Calculated properties

## Th2SeS3 in Pmc21
DD-RSH-CAM with spin-orbit coupling results
calculated excess of the smallest direct bandgap over the fundamental bandgap at the DD-RSH-CAM level: 0.00 eV

## Li₂SrCaH₆ in R32, #155
DD-RSH-CAM with spin-orbit coupling results
calculated excess of the smallest direct bandgap over the fundamental bandgap at the DD-RSH-CAM level: 0.00 eV

## CsK₂P in Fm-3m, #225
DD-RSH-CAM with spin-orbit coupling results
calculated excess of the smallest direct bandgap over the fundamental bandgap at the DD-RSH-CAM level: 0.00 eV

## Li3AlP2 in Ibam
DD-RSH-CAM results
calculated excess of the smallest direct bandgap over the fundamental bandgap at the DD-RSH-CAM level: 0.03 eV

## dibarium silicide in Pnma, #62
DD-RSH-CAM with spin-orbit coupling results
calculated excess of the smallest direct bandgap over the fundamental bandgap at the DD-RSH-CAM level: 0.00 eV

## Rb₃LaI₆ in R3, #146
DD-RSH-CAM with spin-orbit coupling results
calculated excess of the smallest direct bandgap over the fundamental bandgap at the DD-RSH-CAM level: 0.00 eV

## PbHfO3 in R3c
DD-RSH-CAM with spin-orbit coupling results
calculated excess of the smallest direct bandgap over the fundamental bandgap at the DD-RSH-CAM level: 0.00 eV

## InAlP₂ in P1, #1
DD-RSH-CAM with spin-orbit coupling results
calculated excess of the smallest direct bandgap over the fundamental bandgap at the DD-RSH-CAM level: 0.01 eV